Computed values

Calculations on Mn on Ga's site next to Si on Ga's site in wurtzite GaN (space group P63mc) (charge +1, spin 2, about Cs symmetry, nucleus: Mn with 4 N at 1.94 to 2.09 Å, part of the defect and with the most spin) with DD-PBE0 on HSE06 geometries (remark: transition-metal guests' couplings missed their lab check; the orbital term is left out, and may be large) yield a ⁵⁵Mn Fermi contact parameter of -90.6 MHz and a ⁵⁵Mn anisotropic hyperfine coupling b (A∥ = a + 2b) of 20.8 MHz.
With HSE06, we obtain for a manganese-on-zirconium substitution in monoclinic zirconium dioxide (charge -2, spin 5/2, about C1 symmetry, nucleus: Mn with 7 O at 2.09 to 2.45 Å, part of the defect and with the most spin) (remark: transition-metal guests' couplings missed their lab check; the orbital term is left out, and may be large) a ⁵⁵Mn Fermi contact parameter of -168 MHz and a ⁵⁵Mn anisotropic hyperfine coupling b (A∥ = a + 2b) of -0.77 MHz.
With PBEsol on HSE06 geometries, we obtain for a manganese-on-aluminum substitution in aluminum nitride (charge 0, spin 2, about C3v symmetry, nucleus: Mn with 4 N at 1.91 to 1.99 Å, part of the defect and with the most spin) (remark: transition-metal guests' couplings missed their lab check; the orbital term is left out, and may be large) a ⁵⁵Mn Fermi contact parameter of -88.3 MHz and a ⁵⁵Mn anisotropic hyperfine coupling b (A∥ = a + 2b) of -29.4 MHz.
With DD-PBE0 on HSE06 geometries, we obtain for Mn on Ti's site in anatase TiO2 (space group I41/amd) (charge +1, spin 2, about Cs symmetry, nucleus: Mn with 6 O at 1.84 to 1.94 Å, part of the defect and with the most spin) (remark: transition-metal guests' couplings missed their lab check; a lower, rearranged state exists; a state with opposed spins is lower; the ground state is unsure; the orbital term is left out, and may be large) a ⁵⁵Mn Fermi contact parameter of -101 MHz and a ⁵⁵Mn anisotropic hyperfine coupling b (A∥ = a + 2b) of 1.96 MHz.